When rhombohedral Al6InP6As in No. 160 (same cell size and shape as GaAl6P6As) is calculated with PET-MAD-S 1.6 (machine-learned potential), the lowest zone-center optical phonon frequency (negative if imaginary) is 41.56 1/cm.
We ran EAM (force field) on B19 AuTi in No. 51 (+1.5% biaxial strain in (001), no Poisson relaxation) and found that its energy difference ΔE with respect to the unstrained lattice is 6.652 meV/atom and its average in-plane stress (tensile positive) is 3.842 GPa.
We ran GFN1-xTB (tight binding) on 2H-WS2 in No. 194 (uniaxial [11-20] strain of +3%) (remark: doubtful: it relaxed to a cell whose proportions differ from the given one's by over 8%) and found that its calculated E_gap is 1.58 eV. When unstrained WS2 (P63/mmc) is measured, the band gap is 1.4 eV (indirect, bulk).
We ran r²SCAN+D3(BJ) on monoclinic ordered GeS1.5Te0.5 in No. 6 and found that its calculated E_gap is 0.00 eV.
When rhombohedral PtV2C in No. 160 is calculated with r²SCAN-L, the atomic volume is 11.9 A^3/atom.
When rhombohedral ordered Rb0.5Na0.5Br in No. 166 is calculated with PET-OMat-S (machine-learned potential), the lowest zone-center optical phonon frequency (negative if imaginary) is 61.86 1/cm.
We ran PET-OMAD-S (machine-learned potential) on Ag7Pt in Fm-3m and found that its aggregate compressional wave velocity V_P is 4.013 km/s, its transverse elastic wave velocity in the polycrystal is 1.950 km/s and its Debye temperature derived from elastic moduli is 257.1 K.
We ran r²SCAN+rVV10 on trigonal TaZrSe2Te2 in No. 156 and found that its theoretical density is 7.213 g/cm^3, its average nearest-neighbour interatomic distance is 2.711 Å, its unit-cell parameter a is 3.732 Å, its c is 13.08 Å and its average of the 6 shortest interatomic distances from the Ta site is 2.718 Å.
When V3Cu2 in I4/mmm (at 9 GPa) is calculated with AM05, the atomic volume is 11.8 A^3/atom.
When trigonal ordered Sn0.75Ge0.25S0.5Se1.5 in No. 156 ((0001) biaxial strain, ε = -1.6%) is calculated with HSE06+D3(BJ), the calculated min. direct gap is 1.111 eV, the energy difference ΔE with respect to the unstrained lattice is 6.026 meV/atom and the average in-plane stress (tensile positive) is -2.641 GPa.
When In4Bi in P-3m1 is calculated with OFR2, the atomic volume is 26.9 A^3/atom.
When tetragonal Ag3ScSr2 in No. 123 is calculated with DFT-HSE06, the D(E) averaged from about 0.2 eV below to about 0.2 eV above E_F is 0.671 states/eV per atom.
When monoclinic ordered Ba0.25Sr0.75AgIn in No. 6 is calculated with DFT-HSE06, the calculated E_gap is 0.00 eV.
When tetragonal Al2GaP2As in No. 119 (uniaxial [110] strain of +4.5%) is calculated with PBEsol+D3, the energy difference ΔE with respect to the unstrained lattice is 11.13 meV/atom and the axial stress under uniaxial loading (tensile positive) is 3.972 GPa.
When orthorhombic ZnNiLa2 in No. 38 (at 6 GPa) is calculated with PET-OMat-S (machine-learned potential) (remark: without LO-TO splitting), the ω_max(Γ) is 198 1/cm.
We ran OFR2 on RbTlIn2Cl4 in P2/m and found that its formation energy from the elements is -1.19 eV/atom.
When rhombohedral ordered Sc0.25In0.5Al0.25N in No. 166 ((0001) biaxial strain, ε = +1.2%) is calculated with HSE06+BSE, the RI at 589 nm (incl. excitons) is 2.864.
We ran HSEsol on 2H delafossite AlCuO2 ((10-10) biaxial strain, ε = +1.6%) and found that its calculated E_gap is 3.39 eV.
We ran r²SCAN+SOC on tetragonal In3Cu3NbTa in No. 99 and found that its D(E) averaged from about 0.2 eV below to about 0.2 eV above E_F is 0.483 states/eV per atom.
We ran DFT-PBEsol on tetragonal BiCa4Te2Br in No. 139 and found that its atomic volume is 31.0 A^3/atom.
We ran HISS on SrTiSi2O7 in Cmcm (+0.75% uniaxial strain along [001]) and found that its atomic volume is 12.4 A^3/atom.
We ran PBEsol+SOC on tetragonal InRu2Hf in No. 123 and found that its D(E) averaged from about 0.2 eV below to about 0.2 eV above E_F is 0.620 states/eV per atom.
We ran DFT (LDA) on tetragonal Ru2TaSi in No. 123 and found that its c13 is 231.5 GPa, its c33 is 412.3 GPa, its c44 is 119.2 GPa, its Poisson's ratio (Voigt–Reuss–Hill average) is 0.326, its aggregate compressional wave velocity V_P is 5.962 km/s and its transverse elastic wave velocity in the polycrystal is 3.027 km/s.
When In4N2PAs in Cm is calculated with optPBE-vdW, the D(E) averaged from about 0.4 eV below to about 0.4 eV above E_F is 0.164 states/eV per atom.